{"compound": "amorphous Ga-Zn mixed oxide with a molar Ga-to-Zn ratio of 2:1", "system": "O atom (bonded to 2 Ga and 1 Zn; 3.28 Å from the defect) at an O vacancy holding two H (charge 0; as two H on metals; the missing O was bonded to 2 Ga and 1 Zn; nearest metals Ga at 1.7 Å, Zn at 1.8 Å, Ga at 2.1 Å, Ga at 3.0 Å and Ga at 3.3 Å)", "method": "HSE06 on r2SCAN geometries", "remark": "such values missed their lab check; a learned potential made the glass", "C_Q(¹⁷O) [MHz]": -4.58}